## Cs4As3Cl3 (space group Cm)
DFT (PBEsol) results
electron effective mass m*: 2.77 m_e